Calculated properties

When PdAl2 [Fm-3m] is calculated with r2SCAN meta-GGA (remark: not checked against measurements), the combined area of the spin-up and spin-down Fermi surfaces is 38.9 Å⁻², the average Fermi velocity is 11.7 ×10⁵ m/s and the DOS at EF is 0.367 states/(eV atom). When one Ni atom on free-standing pristine monolayer 1T-PtSe2 is calculated with RPBE on r2SCAN+rVV10 geometries (remark: not checked against measurements; may not be converged), the through-plane migration barrier across the sheet from the landing site is 1.27 eV. When acetylacetonate adsorbed on Mo(321) (1.11 nm² cell, acac: acetylacetonate) is calculated with optB88-vdW//rev-vdW-DF2 (remark: not checked against measurements; at best metastable in rev-vdW-DF2; a forced packing, past saturation), the average formation energy per adsorbate at a coverage of 5.4 nm⁻², relative to gas-phase CH4, H2O and H2 is 3.84 eV. We ran r2SCAN ΔSCF on r2SCAN+rVV10 geometries on a Cl atom (bonded to Si, and to Ru of the surface; one of 2 alike) of intact adsorbed SiMeCl3 on bare RuAl(110) (coverage 1.00 per nm²) (remark: not checked against measurements; at best metastable, as a reacted form is lower) and found that its core-level Cl 2p3/2 binding-energy shift (relative to Cl bonded to Si in gaseous SiMeCl3, after adding the adsorbate-free surface's work function) is -1.00 eV, its initial-state part of the Cl 2p3/2 shift (relative to Cl bonded to Si in gaseous SiMeCl3, after adding the adsorbate-free surface's work function) is 1.42 eV and its final-state (screening) part of the Cl 2p3/2 shift (relative to Cl bonded to Si in gaseous SiMeCl3, after adding the adsorbate-free surface's work function) is -2.42 eV. When an intermediate of the gas-phase addition MoOCl4 + BH3 → MoH(BH2O)Cl4 (singlet, with both the old and the new bonds) is calculated with r2SCAN-D4//ωB97X-D3(BJ) (remark: not checked against measurements), the H(298 K) − ΣH(free reactants, 298 K) is -58.1 kJ/mol. When Be_C in 4H-SiC (4H polytype, quasicubic carbon site, -2 charge state, without phonon-electron scattering, orientational average) is calculated with PBEsol (partly with r2SCAN force constants) + T-matrix and Boltzmann transport (remark: the same calculation in r2SCAN missed its lab check on dopants that give free carriers; the defect's scattering is probably a little low; the change in the bonds probably reaches beyond the atoms calculated), the critical defect density nc for a 10% loss of lattice thermal conductivity (LTC) at room temperature is 1e+19 cm^-3 and the critical defect density nc for a 50% loss of lattice thermal conductivity (LTC) at room temperature is 1.7e+20 cm^-3. We ran CCSD(T)//ωB97X-D3(BJ) on ion-pair production in the gas phase (e + TiCl3Br → TiCl2Br⁺ + Cl⁻ + e) (remark: not checked against measurements; some of this molecule's thresholds have a large triples correction) and found that its minimum energy thermochemically required for the reaction at 0 K is 9.19 eV. When the reaction TeOF3(g) + e⁻ → TeF3(g) + O⁻(g) is calculated with ωB97M-V//ωB97X-D3(BJ) (remark: not checked against measurements), the minimum energy thermochemically required for the reaction at 0 K is 1.45 eV. When NO adsorbed on the hydroxylated (10-10) surface of wurtzite ZnO carrying 3.0 terminal OH, 3.0 bridging OH and 3.0 H2O per nm² (adsorbed without dissociation, 0.75/nm²) is calculated with RPBE-D3//r2SCAN+rVV10 (remark: not checked against measurements), the adsorbate binding energy Eb (more negative = stronger binding) is -0.18 eV. When magnesium and zirconium co-doped GaN, hexagonal BN-like polymorph with planarity enforced, 4.17% and 4.17% of cation sites respectively (fully relaxed Ga44Mg2Zr2N48 supercell, one special quasi-random structure) is calculated with HSE06 on r2SCAN+rVV10 geometries (remark: not checked against measurements), the valence-band maximum relative to that of the wurtzite phase, aligned at the anions is 0.57 eV and the CBO with respect to the wurtzite phase (anion-aligned, positive if higher than in wurtzite) is -0.01 eV. We ran harmonic transition-state theory on r2SCAN+rVV10//rev-vdW-DF2 on H loss from cyclo[C(CHC)CH(O)CCHCHCH]* to the surface, giving cyclo[C(CHC)CCHCHCCH(O)]* + H*, on Ru(10-15) (remark: the same calculation in rev-vdW-DF2 missed its lab check on barriers) and found that its log10 of the forward rate constant in s⁻¹ at 200 °C is 6.5, its log10 of the forward rate constant in s⁻¹ at 300 °C is 7.7, its log10 of the forward rate constant in s⁻¹ at 400 °C is 8.5 and its log10 kb (s⁻¹ per site, unit coverages) at 300 °C is 7.1. We ran rev-vdW-DF2//r2SCAN+rVV10 on the reaction Hf(CO)* + CO(g) → Hf(CO)2* at a top Hf atom (originally bonded to 6 F) on HfF4 (100) (surface area of 1.52 nm² per cell) (remark: not checked against measurements) and found that its energy change on ligand uptake is -0.24 eV. When the perfect basal screw dislocation in InN [P63mc] (Burgers vector 1/3⟨11-20⟩, line along ⟨11-20⟩, core structure: shuffle set, in the middle of a six-membered ring, dipole array with cores 17 Å apart) is calculated with r2SCAN meta-GGA (remark: not checked against measurements; the cell has little or no gap, so it may not be converged), the d_min(In-N) at the core is 2.15 Å and the longest In–N bond length in the core is 2.30 Å. When vacancy-assisted W migration in NiSi [Pnma] (substitutional on the Ni site, paired with a Ni vacancy, b < a < c setting) is calculated with RPBE on r2SCAN geometries (remark: the same calculation in r2SCAN missed its lab check), the extrinsic diffusion activation energy (fixed vacancy concentration) is 2.01 eV. When Ir_Si in low quartz (SiO2) (N↑ − N↓ equivalent to 1 μB at q = +2 and 0 μB at q = +1) is calculated with DD-r2SCAN, the total mass-weighted distortion ΔQ (+2/+1) is 3.97 amu^½ Å and the max. atomic displacement, +2/+1 is 0.34 Å. We ran r2SCAN + T-matrix and Boltzmann transport on Se_As in ZB InAs (q = +1, defect density 1×10²⁰ cm⁻³, without phonon-carrier scattering) (remark: this method missed its lab check on dopants that give free carriers; the defect's scattering is probably a little low; the host's gap nearly or wholly closes in this functional) and found that its average defect scattering rate of 0.5 THz phonons from the force-constant difference alone is 0.0072 ns⁻¹, its average defect scattering rate of 1 THz phonons from the force-constant difference alone is 0.47 ns⁻¹, its average defect scattering rate of 1.5 THz phonons from the force-constant difference alone is 8.0 ns⁻¹ and its average defect scattering rate of 2 THz phonons from the force-constant difference alone is 5.2 ns⁻¹.